CaIr4Si2 [P42/mnm] by DFT-r2SCAN => length of lattice vector a 7.581 Å, c 3.824 Å
Rb2TlInI4 [P2/m], Se substituting for I (next to 2 In, 3 Rb and 1 Tl), 1 in 16 by DFT-HSE06 => theoretical largest energy gap near the Fermi level 2.024 eV, theoretical gap between the highest occupied and lowest unoccupied levels 0.608 eV, net μ_spin per cell 1 Bohr magnetons, highest spin magnetic moment among all atomic sites 0.258 Bohr magnetons
Ta2Co [I4/mcm], Au substituting for Co, 1 in 8 by DFT (LDA) (remark: doubtful: it includes the strain energy of another functional's geometry) => ΔE_sub 1.17 eV
Sc3ZrO [Pm-3m] by DFT-r2SCAN => length of lattice vector a 4.520 Å